Task: estimate the r2SCAN-D4//ωB97X-D3(BJ) result for gaseous Rh(HCOO)Cl2.
Answer: singlet–triplet gap (ES − ET) 44.0 kJ mol⁻¹

Q: What does PW6B95-D3(BJ)//ωB97X-D3(BJ) give for gaseous W(HCOO)(OH)Cl2 (remark: the singlet is spin-contaminated, so the true gap may be twice this; strong spin-orbit coupling is left out)?
A: The singlet–triplet gap (ES − ET) is 30.3 kJ mol⁻¹.